## Ga4Al2P3N3 in C222
r2SCAN results
volume: 15.1 Å^3/atom

## MoW2S6, neutral point defect v_S (next to 2 Mo and 1 W) in a sheet, 27-atom cell
PBEsol results
vertical distance between the top and bottom atoms: 3.198 Å
avg. 1NN radial relaxation around the defect (+ outward, − inward): -0.016 Å
maximum host-atom displacement: 0.066 Å

## Ga2O3, slab cut parallel to the (100) plane, about 12 Å thick, with In for the outermost Ga
LDA results
calculated minimum direct band gap: 2.045 eV

## B20 CrSi, (001) surface plane, 11.4 Å film
r2SCAN results
remark: doubtful: it includes the strain energy of another functional's geometry
surface formation energy: 2.26 J/m²